Computed values

formula	symmetry	system	expt.	method	result
orthorhombic Ca2AgSi3	Fmmm, orthorhombic	-	-	DFT-r2SCAN	electrical resistivity due to phonon scattering at room temperature in the direction of highest conductivity (r²SCAN plus any spin-orbit coupling correction) 31.10 μΩ-cm
monoclinic Sr3Ga2P4	C2/c, monoclinic	-	-	derived from first-order quasi-harmonic phonons in HSE06 (with r2SCAN's k-mesh correction)	relaxation strength for thermoelastic damping at room temperature from HSE06 13.87 parts per thousand
orthorhombic CdSiAsP	I212121, orthorhombic	-	-	r2SCAN's bands fitted to HSE06's (with spin-orbit coupling)	bandgap of the input band structure (HSE06 with SOC) 1.83 eV
LaRh5Si2	Immm	-	-	r2SCAN, with independent particles	extinction coefficient k of the film at 248 nm 2.05; film refractive index at 248 nm 1.66
ZrIrBi	F-43m	-	-	DFT-r2SCAN	lattice contribution to the thermal conductivity at room temperature, maximized over direction (Boltzmann equation, r2SCAN functional) 12.53 W/(m K); r2SCAN gain in phonon thermal conductivity at room temperature with all elements monoisotopic 0.96 %
Ti6ON2	P42/mnm	(210) surface	-	DFT-r2SCAN	surface energy 2.2 J/m2
CaYO(BO3)	Pnma	-	-	strained cells' stresses (r2SCAN)	longitudinal elastic constant c_l (input to AMSET) 169 GPa
rhombohedral K2TlGdI6	R3, rhombohedral	-	-	DFT-HSE06	calculated minimum vertical gap between the valence and conduction bands 3.91 eV; calculated E_g (with SOC) 3.53 eV
hexagonal Ti5Sn3O	P63/mcm, hexagonal	-	-	DFT-r2SCAN	bulk modulus B 129 GPa
rhombohedral NaTbSe2	R-3m, rhombohedral	-	-	full matrix elements in PBEsol, on HSE06's bands	full-matrix-element electron mobility 42 cm²/Vs
trigonal Co2Ga2Ge	P-3m1, trigonal	-	-	DFT-r2SCAN	minimum eigenvalue of the electron-phonon resistivity tensor ρ_e-ph at room temperature 11.39 μΩ-cm
orthorhombic AuSi	Cmcm, orthorhombic	-	-	DFT-r2SCAN	formation enthalpy 0.1 eV per atom
orthorhombic Ba5Bi2O2	Ima2, orthorhombic	-	-	DD-r2SCANH with spin-orbit coupling	calculated VBM–CBM gap 1.3 eV
orthorhombic Mg2CdTeSe2	Cmc21, orthorhombic	-	-	B3LYP	calculated VBM–CBM gap 3.0 eV
Y2ScN3	P-3m1	-	-	DFT-r2SCAN	lattice contribution to the thermal conductivity at room temperature, maximized over direction (Boltzmann equation, r2SCAN functional) 12.10 W/(m K)
triclinic As2OSe2	P-1, triclinic	(10-1) facet	-	r2SCAN+rVV10	VBM depth below vacuum 5.6 eV
trigonal SrRu2O6	P-31m, trigonal	(10-12) facet	-	DFT-r2SCAN	surface energy 0.9 J/m2
huanzalaite (magnesium wolframate)	-	-	density 6.89 g/cm³	DFT-r2SCAN	ρ 6.91 g/cm3; signed distance to the hull of all other phases (positive above) -99 meV/atom; cohesive energy (E_coh) 6.15 eV per atom
Ti6Ga2N	P4/mmm	-	-	DFT-r2SCAN	bulk modulus B 142 GPa
monoclinic YSbSe3	P21/m, monoclinic	-	-	DFT-r2SCAN	net spin moment 0.0 μB/atom
rhombohedral CuAlSiO4	R3c, rhombohedral	-	-	DFT-r2SCAN	ρ 2.71 g/cm3; signed distance to the hull of all other phases (positive above) 136 meV/atom; cohesive energy (E_coh) 5.83 eV per atom
Lu4Al2O9	P21/c	-	-	DFT-r2SCAN	net spin moment 0.0 μB/atom
3R-silver indium oxide	-	(01-15) facet	-	DFT-r2SCAN	surface energy 1.0 J/m2
AgHg2BS4	Pmn21	-	-	r2SCAN+rVV10	shear elastic modulus 20 GPa; Young's modulus 56 GPa